Calculated properties

crystal	space group	method	energy of mixing from K2AgBr5 and K2AuBr5 in the I4mm structure [meV/atom]
K4AgAuBr10	P4mm	DFT (PBEsol)	-0.636